Simulation summary

Compound & System & Method & Remark & Zn 2p3/2 core-level shift with respect to the substrate line [eV] & Initial-state component of the Zn 2p3/2 binding energy shift with respect to the substrate line [eV] \\
\hline
hydroxylated (0001) surface of wurtzite ZnO with 5.6 bridging OH groups per nm² & surface Zn atom (bonded to 4 O; 1.3 Å below the adsorbate-free surface's top heavy atom; one of 3 alike) beside intact adsorbed Mo(CO)6, coverage 0.92 per nm² & r²SCAN ΔSCF on r²SCAN+rVV10 geometries & its lab check passed, but had no case like this; the slab has an unscreened polarization field; the slab's own field lowers the top's lines by roughly 0.2 eV against the substrate's; a bond of the surface opens & 0.37 & 0.11 \\